Computed values

| Crystal | Space group | System | Method | ¹¹⁵In nuclear quadrupole coupling constant [MHz] | Voronoi spin population of the atom [electrons] |
|---|---|---|---|---|---|
| InGaZnO$_4$ | P2/m, no. 10 | Mn-for-Ga substitution (Mn$_\text{Ga}$), Ga and Zn ordered in rows, charge +1, spin 3/2, about Cs symmetry, nucleus: In with 6 O at 2.15 to 2.33 Å, 3.65 Å from the atom with the most spin | DD-PBE0 on HSE06 geometries | 243 | 0.003 |
| bixbyite In$_2$O$_3$ | - | O self-interstitial (O$_\text{i}$), charge +1, spin 1/2, about C1 symmetry, nucleus: In with 5 O at 2.07 to 2.20 Å, 2.92 Å from the atom with the most spin | r2SCAN on HSE06 geometries | -129 | 0.001 |